First-principles data

When ordered Ga₀.₅Al₀.₅N in P3m1 is calculated with HSE06 hybrid DFT, the net magnetic moment is 0.00 μB per atom. We ran r2SCAN meta-GGA on Ca1 O4 W1 in P2/c and found that its theoretical least direct gap is 4.01 eV. We ran r2SCAN meta-GGA on Cu1 Ni2 Ti1(100) surface in I4/mmm (no spin) and found that its work function is 4.34 eV. We ran r2SCAN+U+rVV10 on Ni2 O14 Pb1 Re2 Te1 in P3 and found that its net magnetic moment is 0.00 μB per atom. We ran r2SCAN, from the Fermi surface on VCoRu3Al3 in R-3m and found that its mean plasma frequency is 3.97 eV. When Ti4N5 in I4/m (slab: large) is calculated with RPBE, the adsorption energy of H by RPBE is -0.67 eV. We ran GGA-PBEsol on Hf1 In4 Lu15 N20 in R3m (compare: mixture) and found that its band gap in PBEsol is 0.00 eV. When Mg6TaSb2N9 in C2/m is calculated with r2SCAN meta-GGA, the density is 6.05 g/cm³, the energy above competing phases is 17 meV/atom and the cohesive energy is 4.47 eV/atom. When F3 Sb1 in Ama2 is calculated with r2SCAN+rVV10, the net magnetic moment is 0.00 μB per atom. We ran r2SCAN meta-GGA on Bi4Si3O12 in I-43d (remark: without LO-TO splitting) and found that its highest zone-center phonon frequency is 984 cm⁻¹. When Al2 C1 Fe3 O2 in P-3m1 is calculated with r2SCAN meta-GGA (remark: the magnetic order is undecided), the largest atomic moment is 2.91 μB, the magnetisation is 1.21 T, the size of the spin polarisation at Fermi level is 41 % and the lead of parallel spins over the best other order is 0.0 meV per magnetic atom. When Sb1 Se2 in Cmc2₁ is calculated with r2SCAN+rVV10, the density is 5.61 g/cm³, the energy above competing phases is -1 meV/atom and the cohesive energy is 2.97 eV/atom. When Ge1 O6 V2 in P4₂/mnm is calculated with r2SCAN+U, the theoretical least direct gap is 1.28 eV. We ran r2SCAN meta-GGA on Mn9Fe11Ge12 in Amm2 and found that its volume is 13.4 Å³ per atom. We ran r2SCAN (on a learned potential's structures, which DFT didn't relax again where its forces were small, with any size correction from that potential's own relaxations) on scheelite-type ScVO4 in I41/a and found that its migration barrier for interstitial Cu along the easiest path is 1.32 eV. When Ce2 O4 Sr1 in I-42d is calculated with r2SCAN meta-GGA (remark: the magnetic order is undecided), the net magnetic moment is 0.29 μB per atom.